Computed values

Q: What does SevenNet-0 (machine-learned potential) give for AgAlF6 (R-3) (remark: without LO-TO splitting)?
A: The ω_max(Γ) is 566 cm⁻¹.

Q: What does optB88-vdW give for monoclinic MoS₄V (Pm)?
A: The N(E) within ~0.2 eV of E_F is 0.558 states/eV per atom.

Task: estimate the MACE-MPA-0 (machine-learned potential) result for CrPt (P4/mmm) (remark: not the ground state; without LO-TO splitting).
Answer: ω_max(Γ) 187 cm⁻¹

Q: What does DFT (PBEsol) give for tetragonal Mn₃Ti₂Y (P4/mmm) (cell parameters taken from YTi₂Ru₃) (remark: doubtful)?
A: The softest optical mode frequency at q = 0 (negative if unstable) is 77.93 cm⁻¹.

Q: What does optB88-vdW give for tetragonal CaHfN₂ (P4/nmm)?
A: The softest optical mode frequency at q = 0 (negative if unstable) is 44.48 cm⁻¹.

Q: What does DFT (PBEsol) give for orthorhombic C₄MoTa₂W (Pmm2) (cell parameters taken from Ta₂WMoN₄)?
A: The N(E) within ~0.2 eV of E_F is 0.524 states/eV per atom.

Q: What does r2SCAN+rVV10 give for trigonal NbS₇SeSn₃ (P3m1)?
A: The volume is 22.6 Å³/atom.

Task: estimate the PET-OMat-S (machine-learned potential) result for GaAl2P2Sb (I-4m2) (+2% biaxial strain in the (001) plane).
Answer: κ_l,avg (300 K) 22.40 W m⁻¹ K⁻¹, in-plane (⊥ c) lattice thermal conductivity at room temperature 27.02 W m⁻¹ K⁻¹ and mean phonon thermal conductivity κ_ph at room temperature, excluding phonon-isotope scattering 22.96 W m⁻¹ K⁻¹

Task: estimate the r2SCAN meta-GGA result for triclinic Nb₅S₁₂TaZr₂ (P1).
Answer: volume 21.5 Å³/atom

Q: What does r2SCAN meta-GGA give for cubic PdSb₂ (Fm-3m)?
A: The softest optical mode frequency at q = 0 (negative if unstable) is 106.9 cm⁻¹.

Task: estimate the r2SCAN meta-GGA result for monoclinic CaNb₂O₆ (C2/m).
Answer: calculated E_g 4.18 eV

Task: estimate the HSE06 hybrid DFT result for monoclinic NaPS₂ (C2/c).
Answer: calculated E_g 2.10 eV

Q: What does HSE06 hybrid DFT give for tetragonal InIrRhTi (I-4m2) (remark: without LO-TO splitting)?
A: The ω_max(Γ) is 247 cm⁻¹.

Q: What does SOGGA11 give for tetragonal CuP₂Y (I-4m2)?
A: The (ρλ)_ab is 29.63 10⁻¹⁶ Ω m² and the out-of-plane (c-axis) ρλ product is 41.55 10⁻¹⁶ Ω m².

Q: What does rev-vdW-DF2 give for orthorhombic CuI₂Li₄N (Immm)?
A: The volume is 20.3 Å³/atom.

Q: What does r2SCAN+D3(BJ) give for trigonal F₂O₆P₂Zr (P-3m1) (biaxially strained by +3% in the (0001) plane)?
A: The calculated lowest direct band-gap energy E_dir is 4.401 eV.

Task: estimate the r2SCAN+D4 result for rhombohedral BGaP₂ (R3m).
Answer: volume 15.6 Å³/atom

Q: What does HSE06 hybrid DFT give for tetragonal F₂Fe₂OPb₂S₂ (I4/mmm) (biaxially strained by -1% in the (001) plane) (remark: doubtful)?
A: The calculated E_g is 1.56 eV.

Task: estimate the HSE06 hybrid DFT result for CrB-type SiY (+0.8% uniaxial deformation along [100]).
Answer: volume 21.6 Å³/atom

Task: estimate the DFT (PBEsol) result for K2Au2SeS (Pmc21).
Answer: incompressibility 12 GPa

Q: What does r2SCAN+D3(BJ) give for monoclinic O₃Sn₂ (C2/m) ((001) in-plane biaxial strain of +2%, no out-of-plane cell relaxation)?
A: The average nearest-neighbor distance is 2.077 Å, the shortest O–neighbor distance in the first coordination shell is 2.040 Å and the maximum first-shell bond length around oxygen is 2.121 Å.

Q: What does DFT (PBEsol) give for monoclinic Br₈CaRa₂Sr (C2/m) (+2% uniaxial deformation along [010]) (remark: without LO-TO splitting)?
A: The ω_max(Γ) is 159 cm⁻¹.

Task: estimate the TASK result for MgCd6Se6Te (R3m).
Answer: CBM effective mass 0.16 mₑ

Task: estimate the HISS result for tetragonal AsF₅ORb₂ (I4mm).
Answer: calculated E_g 6.52 eV